1. CdPb₂S₃ (Immm), +1.6% biaxial strain in the (001) plane, other dimensions held: GGA-PBEsol energy difference ΔE with respect to the unstrained lattice 5.420 meV atom⁻¹, mean in-plane stress (negative in compression) 2.210 GPa
2. SrZrO3 (Pnma), +2% biaxial strain in the (001) plane, other dimensions held: rigid-ion Morse (force field) energy difference ΔE with respect to the unstrained lattice 12.49 meV atom⁻¹, mean in-plane stress (negative in compression) 6.803 GPa
3. HgHfCl₆ (R3̄), +3% uniaxial strain along [0001]: PET-OMat-S (machine-learned potential) energy difference ΔE with respect to the unstrained lattice 2.223 meV atom⁻¹, uniaxial stress (+ tensile, − compressive) 0.870 GPa
4. ordered Sn₀.₂₅Si₀.₇₅ (P3̄m1), +3% uniaxial strain along [0001]: MS0 energy difference ΔE with respect to the unstrained lattice 11.13 meV atom⁻¹, uniaxial stress (+ tensile, − compressive) 5.091 GPa